At the RPBE level, Ni shows a magnetic moment of 0.64 μB/atom. As measured, it has a saturation moment per atom of 0.6 μB (bulk).

According to PBEsol, Ni2PtCoFe2Pd2 [#47] (periodic 1/1 multilayer) has a magnetic moment of 1.31 μB/atom.